DFT results

Cu1 Pd1 Ti4 (Cmmm, orthorhombic); revTPSS (remark: doubtful: it includes the strain energy of another functional's geometry); ΔE relative to P4/mmm 4.12 meV per atom
Cu1 Ru1 Zn2 (R-3m, rhombohedral); TPSS (remark: doubtful: it includes the strain energy of another functional's geometry); ΔE relative to P4/mmm 121.0 meV per atom
Ba2 O6 Sn1 Ti1 (P4/mmm, tetragonal), started as Pmm2; rigid-ion Morse (force field); ΔE relative to P4/mmm 0.00 meV per atom
Pb1 Th1 (R-3m, rhombohedral); GGA-PBEsol; ΔE relative to P4/mmm 101.2 meV per atom